With r2SCAN ΔSCF on r2SCAN+rVV10 geometries, we obtain for a surface Ru atom (bonded to H, 6 Al and 4 Ru, and to C of the adsorbate; 0.1 Å above the adsorbate-free surface's top heavy atom; one of 2 alike) beside reacted InMe3 (split into CH3In (on Al and Ru) and 2 × CH3 (on Al and Ru)) on pristine RuAl(110) (adsorbed at an areal density of 1.00/nm²) (remark: its lab check passed, but had no case like this; other products may be lower) a Ru 3d5/2 binding energy shift relative to the substrate peak of 0.12 eV, an initial-state part of BE(Ru 3d5/2) − BE(substrate Ru 3d5/2) of 0.22 eV and a ΔBE_final(Ru 3d5/2) vs. substrate peak of -0.10 eV.